r²SCAN+rVV10 run on AlEt3 adsorbed on hydroxylated monoclinic HfO2(001), with 7.6 bridging OH per nm², non-dissociative adsorption, θ = 0.95 nm⁻² finished: surface distortion energy = 0.41 eV, adsorbate deformation energy = 0.67 eV, interaction energy of the deformed adsorbate and surface = -3.05 eV, dispersion component of the adsorption energy from the nonlocal correlation functional = -0.67 eV